{"formula": "reaction of HfCl3I with HI to form HfCl2I2 and HCl in the gas phase", "xc": "PW6B95-D3(BJ)//ωB97X-D3(BJ)", "remark": "the same calculation in ωB97M-V missed its lab check on activation energies", "activation enthalpy at 298 K (from separated reactants, singlet path) [kJ/mol]": 31.6}
{"formula": "reaction Ir(CH2CHCHCH2)(Cp)* → Ir(CH2CHCHCH2)* + (Cp)* on Ir(211) precovered with 7.7 NH per nm²", "case": "surface cell area 1.82 nm²", "xc": "r2SCAN+rVV10//rev-vdW-DF2", "remark": "the same calculation in rev-vdW-DF2 missed its lab check on clean surfaces' barriers; the clean surface was searched harder than the layer; the clean surface's value is doubtful", "energy of the transition state less that on the clean surface, both relative to the gas [eV]": 3.58}
{"formula": "Si(100)-(2×1) slab fully Cl-capped at the dimers, one Cl per dimer atom", "case": "etch step (*Si)2SiCl2 + Br(g) → (*Si)SiBrCl2 + *Si• (Br• breaking the Si-Si back bond; once the site has reacted with 1 Cl2), 1.18 nm² surface cell", "xc": "r2SCAN+rVV10", "remark": "this method missed its lab check on barriers; includes the strain of a crowded layer; semilocal DFT tends to lower or remove radicals' barriers; the path was followed in a higher electronic state; without the halogen atom's spin-orbit coupling", "transition-state energy (relative to the separated reactants) [eV]": -0.20}
{"formula": "polar o-HfO2 with 6.25% of the cations replaced by Y, placed by filling adjacent cation planes normal to its b axis in turn, and 1.56% of the O sites vacant for compensation", "case": "fully relaxed Hf30Y2O63 supercell", "xc": "r2SCAN+rVV10", "mean Born effective charge of Y [e]": 3.96, "mean Born effective charge of Hf [e]": 5.17, "mean Born effective charge of O [e]": -2.59}